r2SCAN+rVV10 predicts that the reaction O-W(NtBu)2(NMe2)* + NH3 → O-W(NtBu)2(NH2)* + HNMe2 (co-reactant's ligand exchange; following O-H* + W(NtBu)2(NMe2)2 → O-W(NtBu)2(NMe2)* + HNMe2; the grafted W is bonded to one O of the surface) on α-cristobalite SiO2(101) slab with 4.9 single Si–OH groups per square nanometer of surface (cell area 1.63 nm²) has a length of the new W-N bond in the product of 2.02 Å and a length of the new H-O bond in the product of 0.97 Å. r2SCAN on HSE06 geometries predicts that the Sc(Si)–Si(C) complex in 4H-silicon carbide (4H polytype, charge 0, spin 1/2, on the quasi-cubic site of C and the quasi-cubic site of Si, about C3v symmetry, nucleus: C with 3 Si at 1.82 to 1.86 Å and 1 Sc at 2.07 Å, 3.22 Å from the atom with the most spin, mean of 3 alike) (remark: in a test radical the isotropic part was over 25% off the all-electron value) has an isotropic ¹³C hyperfine coupling a of 9.32 MHz and an axial ¹³C hyperfine coupling b (A∥ = a + 2b) of 3.26 MHz.